Computed values

We ran PET-OMat-S (machine-learned potential) on Ta4HfW5 [P4/mmm] and found that its formation energy from the elements is -0.04 eV/atom.

We ran rev-vdW-DF2 on PtSSe [R-3m] (R-3m configuration, 38% heteroatomic pairs) and found that its formation energy from the elements is -0.40 eV/atom.

When Ca2Rh3Zn [R-3m] is calculated with LDA (remark: doubtful: it includes the strain energy of another functional's geometry), the formation energy from the elements is -0.47 eV/atom.

When Cr<sub>2</sub>TaZrC<sub>4</sub> [P2/m] is calculated with vdW-DF2 (remark: not the ground state; doubtful: it includes the strain energy of another functional's geometry), the formation energy from the elements is -0.25 eV/atom.

When Ni<sub>4</sub>CuIn [F-43m] is calculated with LDA, the formation energy from the elements is 0.01 eV/atom.

When HfTi<sub>2</sub>N<sub>3</sub> [P2<sub>1</sub>/m] is calculated with HSE06, the formation energy from the elements is -1.79 eV/atom.

We ran r²SCAN on Ca3ZrTiRuO9 [Amm2] and found that its formation energy from the elements is -2.92 eV/atom.

When Ba<sub>7</sub>Y<sub>3</sub>O<sub>2</sub> [Cmmm] is calculated with HSE06 (remark: doubtful: it includes the strain energy of another functional's geometry), the formation energy from the elements is -0.53 eV/atom.

When Ba<sub>2</sub>C<sub>2</sub>Cl [C2/c] is calculated with r²SCAN, the formation energy from the elements is -1.04 eV/atom.

When Mn<sub>4</sub>C<sub>3</sub>O [Cmmm] is calculated with r²SCAN, the formation energy from the elements is -0.35 eV/atom.

When Hf<sub>4</sub>Fe<sub>3</sub>Rh [P4/mmm] is calculated with PBEsol, the formation energy from the elements is -0.47 eV/atom.

We ran PBEsol on In<sub>4</sub>AlPBi<sub>4</sub> [Imm2] and found that its formation energy from the elements is 0.03 eV/atom.